| Formula | Space group | System | Functional | Remark | Result |
|---|---|---|---|---|---|
| CsO (cesium oxide) | F-43m, cubic | under an applied pressure of 1 GPa | AM05 | - | density of states within about 0.2 eV of the Fermi energy 3.082 states/eV per atom; Fermi velocity averaged over the Fermi surface 0.989 10⁵ m/s; enthalpy difference with respect to the Immm structure 706.5 meV per atom |
| Ta2WC3 (tantalum tungsten carbide) | C2/m, monoclinic | +2.4% strain applied along the [010] axis | DFT (PBEsol) | doubtful | energy relative to the unstrained structure 8.743 meV per atom |